Compound & Symmetry & System & Method & Remark & Result \\
\hline
HfTaAlC & P-6m2 & on the lattice of TiTaAlC & HSEsol & - & calculated bandgap 0.0 eV \\
Ge$_{2}$S$_{2}$SeTe & P3m1, No. 156 & - & HSE06 & doubtful: it includes the strain energy of another functional's geometry & ΔE$_{f}$ -0.1 eV per atom \\
CaAuZn$_{2}$Sn & I4mm, No. 107 & in the unit cell of CaAuZn$_{2}$Ge & PBEsol & - & density of states within about 0.2 eV of the Fermi energy 0.377 states/eV per atom \\
Mn3Pb & P63/mmc & - & HSE06 & doubtful & lowest Γ-point phonon frequency excluding acoustic modes (imaginary reported as negative) 66.20 cm⁻¹ \\